L12 Pd$_3$V, +1.6% biaxial strain in the (111) plane by PBEsol (remark: not the ground state) → wavenumber of the lowest-lying optical phonon at the Brillouin zone centre (negative if imaginary) 127.5 1/cm